First-principles data

- modified spinel zinc orthosilicate: optB88-vdW heat of formation -2.3 eV/atom [lab value: Zn2SiO4 (R-3): formation enthalpy = -1636.7 kJ/mol (298 K)]
- AgHg3O6Sb (R-3c): SCAN+rVV10 heat of formation -0.8 eV/atom